## V2FeBaAgNaO8 (P3m1)
DFT-r2SCAN results
formation enthalpy: -2.26 eV per atom

## Zn2CuCaSe4 (I-42m)
PET-OMat-S (machine-learned potential) results
formation enthalpy: -0.74 eV per atom